First-principles data

## Ag2MgGeTe4 (I-42m), at 300 K
r2SCAN+rVV10 results
grain-interior phonon thermal conductivity parallel to a at 100 nm grain size: 0.79 W/(m K)
lattice thermal conductivity along the b axis within a single 100 nm grain: 0.79 W/(m K)
c-axis κph within one 100 nm crystallite: 0.49 W/(m K)

## NbS2Br2 (C2/m, no. 12), 300 K
r2SCAN+rVV10 results
grain-interior phonon thermal conductivity parallel to a at 100 nm grain size: 3.7 W/(m K)
lattice thermal conductivity along the b axis within a single 100 nm grain: 5.0 W/(m K)
c-axis κph within one 100 nm crystallite: 0.95 W/(m K)